r²SCAN predicts that RuOs$_2$O$_6$ (P4$_2$/mnm) (remark: the magnetic order is undecided) has a largest atomic magnetic moment of 0.23 μ_B, a volume magnetization μ$_{0M}$ of 0.01 T, a magnitude of the spin polarisation P at the Fermi energy of 7 % and a min(E$_{non}$-FM) − E$_{FM}$ of 0.0 meV per magnetic atom.
HSE06 predicts that BaSr$_2$Tc$_3$O$_9$ (Imma) has a largest atomic magnetic moment of 1.59 μ_B, a volume magnetization μ$_{0M}$ of 0.00 T and a min(E$_{non}$-FM) − E$_{FM}$ of -339 meV per magnetic atom.
r²SCAN predicts that ZnPdScF$_7$ (P1) has a largest atomic magnetic moment of 1.36 μ_B, a volume magnetization μ$_{0M}$ of 0.00 T and a min(E$_{non}$-FM) − E$_{FM}$ of -85 meV per magnetic atom.
r2SCAN+rVV10 gives Ag2CuPO4 (P4/nmm) (remark: the magnetic order is undecided) a largest atomic magnetic moment of 0.11 μ_B, a volume magnetization μ$_{0M}$ of 0.01 T and a magnitude of the spin polarisation P at the Fermi energy of 72 %.
r²SCAN predicts that Mn$_6$RuSn (P4/m) has a largest atomic magnetic moment of 3.71 μ_B, a volume magnetization μ$_{0M}$ of 0.00 T, a magnitude of the spin polarisation P at the Fermi energy of 0.00 % and a min(E$_{non}$-FM) − E$_{FM}$ of -167.7 meV per magnetic atom.
r2SCAN+U predicts that Y$_2$Cu$_2$O$_5$ (P2$_1$/m) has a largest atomic magnetic moment of 0.62 μ_B, a volume magnetization μ$_{0M}$ of 0.00 T and a min(E$_{non}$-FM) − E$_{FM}$ of -35.2 meV per magnetic atom.
r2SCAN+U predicts that cubic perovskite KNiF$_3$ has a largest atomic magnetic moment of 1.74 μ_B, a volume magnetization μ$_{0M}$ of 0.00 T and a min(E$_{non}$-FM) − E$_{FM}$ of -72 meV per magnetic atom. When KNiF3 (Pm-3m) is measured, the ordered moment is 1.9 μB (perovskite, for Ni, neutron diffraction).
r2SCAN+U predicts that ZnFeF$_5$ (P$\bar{1}$) has a largest atomic magnetic moment of 4.08 μ_B, a volume magnetization μ$_{0M}$ of 0.00 T and a min(E$_{non}$-FM) − E$_{FM}$ of -36.3 meV per magnetic atom.
r²SCAN predicts that Nb2VN3 (P-62m) has a largest atomic magnetic moment of 0.39 μ_B, a volume magnetization μ$_{0M}$ of 0.00 T, a magnitude of the spin polarisation P at the Fermi energy of 0.00 % and a min(E$_{non}$-FM) − E$_{FM}$ of -7.7 meV per magnetic atom.
r²SCAN predicts that SrCoMoN$_3$ (P2$_1$/m) has a largest atomic magnetic moment of 1.66 μ_B, a volume magnetization μ$_{0M}$ of 0.00 T and a magnitude of the spin polarisation P at the Fermi energy of 0.00 %.
r2SCAN+U gives Li$_4$Mn$_8$Fe$_3$AlO$_{16}$ (Pmmm) (remark: the magnetic order is undecided) a largest atomic magnetic moment of 4.03 μ_B, a volume magnetization μ$_{0M}$ of 0.11 T, a magnitude of the spin polarisation P at the Fermi energy of 1 % and a min(E$_{non}$-FM) − E$_{FM}$ of -46 meV per magnetic atom.
r²SCAN predicts that LaMoGa (Cmcm) (remark: the magnetic order is undecided) has a largest atomic magnetic moment of 0.14 μ_B, a volume magnetization μ$_{0M}$ of 0.02 T and a magnitude of the spin polarisation P at the Fermi energy of 23 %.
r²SCAN gives CoPd$_9$Tl$_2$As$_2$ (Cmm2) a largest atomic magnetic moment of 1.59 μ_B, a volume magnetization μ$_{0M}$ of 0.00 T, a magnitude of the spin polarisation P at the Fermi energy of 0.00 % and a min(E$_{non}$-FM) − E$_{FM}$ of -5 meV per magnetic atom.
r2SCAN+U predicts that Lu$_2$CuFeO$_5$ (R3m) has a largest atomic magnetic moment of 3.87 μ_B, a volume magnetization μ$_{0M}$ of 0.00 T and a min(E$_{non}$-FM) − E$_{FM}$ of -171 meV per magnetic atom.
r²SCAN gives Mn$_2$PdGa (I4/mmm) a largest atomic magnetic moment of 3.94 μ_B, a volume magnetization μ$_{0M}$ of 0.00 T, a magnitude of the spin polarisation P at the Fermi energy of 0.00 % and a min(E$_{non}$-FM) − E$_{FM}$ of -28 meV per magnetic atom.
r2SCAN+rVV10 predicts that VAg$_2$As$_2$ (C2/m) (remark: the magnetic order is undecided) has a largest atomic magnetic moment of 0.32 μ_B, a volume magnetization μ$_{0M}$ of 0.01 T, a magnitude of the spin polarisation P at the Fermi energy of 14 % and a min(E$_{non}$-FM) − E$_{FM}$ of 0.0 meV per magnetic atom.
r²SCAN predicts that MgVBe2 (Pmm2) (remark: the magnetic order is undecided) has a largest atomic magnetic moment of 1.96 μ_B, a volume magnetization μ$_{0M}$ of 0.00 T and a magnitude of the spin polarisation P at the Fermi energy of 0.00 %.
r²SCAN predicts that MgCo (Fd$\bar{3}$m) has a largest atomic magnetic moment of 1.99 μ_B, a volume magnetization μ$_{0M}$ of 0.61 T, a magnitude of the spin polarisation P at the Fermi energy of 51 % and a min(E$_{non}$-FM) − E$_{FM}$ of 63 meV per magnetic atom.
r²SCAN predicts that HfZr3C2 (P-3m1) has a largest atomic magnetic moment of 0.06 μ_B, a volume magnetization μ$_{0M}$ of 0.00 T, a magnitude of the spin polarisation P at the Fermi energy of 0.00 % and a min(E$_{non}$-FM) − E$_{FM}$ of -5 meV per magnetic atom.
r²SCAN gives PrZn3MnN4 (C2/m) (remark: 4f moments left out) a largest atomic magnetic moment of 2.93 μ_B, a volume magnetization μ$_{0M}$ of 0.00 T and a min(E$_{non}$-FM) − E$_{FM}$ of -76 meV per magnetic atom.
r2SCAN+U+rVV10 gives FeNb$_2$O$_7$ (P2/c) a largest atomic magnetic moment of 3.25 μ_B, a volume magnetization μ$_{0M}$ of 0.00 T and a min(E$_{non}$-FM) − E$_{FM}$ of -14 meV per magnetic atom.
r2SCAN+rVV10 predicts that HfRuTaO7 (P21/c) has a largest atomic magnetic moment of 1.28 μ_B, a volume magnetization μ$_{0M}$ of 0.00 T and a min(E$_{non}$-FM) − E$_{FM}$ of -113 meV per magnetic atom.
r2SCAN+rVV10 predicts that Y2Mn2Te5 (Cm) has a largest atomic magnetic moment of 4.34 μ_B, a volume magnetization μ$_{0M}$ of 0.00 T and a min(E$_{non}$-FM) − E$_{FM}$ of -170 meV per magnetic atom.
r²SCAN predicts that Y$_2$BeSi$_2$ (C2/m) has a largest atomic magnetic moment of 0.14 μ_B, a volume magnetization μ$_{0M}$ of 0.10 T, a magnitude of the spin polarisation P at the Fermi energy of 13 % and a min(E$_{non}$-FM) − E$_{FM}$ of 6 meV per magnetic atom.
r²SCAN predicts that Mn$_3$Co$_2$Ge$_5$ (Cmmm) (remark: the magnetic order is undecided) has a largest atomic magnetic moment of 2.57 μ_B, a volume magnetization μ$_{0M}$ of 0.00 T, a magnitude of the spin polarisation P at the Fermi energy of 0.00 % and a min(E$_{non}$-FM) − E$_{FM}$ of -30 meV per magnetic atom.
r2SCAN+U gives Na$_2$FeAlMo$_2$O$_{10}$ (P3m1) a largest atomic magnetic moment of 3.83 μ_B, a volume magnetization μ$_{0M}$ of 0.00 T and a min(E$_{non}$-FM) − E$_{FM}$ of -231 meV per magnetic atom.
r²SCAN predicts that MnIrSi (P$\bar{6}$2m) has a largest atomic magnetic moment of 3.78 μ_B, a volume magnetization μ$_{0M}$ of 1.09 T, a magnitude of the spin polarisation P at the Fermi energy of 38 % and a min(E$_{non}$-FM) − E$_{FM}$ of 14 meV per magnetic atom. Experimentally, MnIrSi (Pnma) has an ordered moment of 3.8 μB (for Mn, non-collinear cycloidal magnetic structure, neutron scattering).
r²SCAN predicts that Cr6Ga2GeCN2 (Cmcm) (remark: the magnetic order is undecided) has a largest atomic magnetic moment of 2.31 μ_B, a volume magnetization μ$_{0M}$ of 0.00 T, a magnitude of the spin polarisation P at the Fermi energy of 0.00 % and a min(E$_{non}$-FM) − E$_{FM}$ of -107 meV per magnetic atom.
r2SCAN+U gives Fe$_4$Mo$_2$O$_9$ (P$\bar{1}$) (remark: the magnetic order is undecided) a largest atomic magnetic moment of 3.92 μ_B, a volume magnetization μ$_{0M}$ of 0.00 T and a min(E$_{non}$-FM) − E$_{FM}$ of -253 meV per magnetic atom.
r²SCAN gives La$_3$MoO$_6$ (R$\bar{3}$) a largest atomic magnetic moment of 1.77 μ_B, a volume magnetization μ$_{0M}$ of 0.00 T and a min(E$_{non}$-FM) − E$_{FM}$ of -7 meV per magnetic atom.
GGA-PBEsol gives NbVN2 (P63/mmc) a largest atomic magnetic moment of 0.68 μ_B, a volume magnetization μ$_{0M}$ of 0.00 T, a magnitude of the spin polarisation P at the Fermi energy of 0.00 % and a min(E$_{non}$-FM) − E$_{FM}$ of -13 meV per magnetic atom.
r²SCAN gives Mn3SiO8 (C2/m) a largest atomic magnetic moment of 2.42 μ_B, a volume magnetization μ$_{0M}$ of 0.00 T and a min(E$_{non}$-FM) − E$_{FM}$ of -42 meV per magnetic atom.